Simulation summary

[r2SCAN meta-GGA] LaNi2GeAs in P4/nmm: C_abs/V of a small sphere in water (400–700 nm) = 18 μm²/μm³, C_abs/V of a small sphere in water (700–1350 nm) = 9.0 μm²/μm³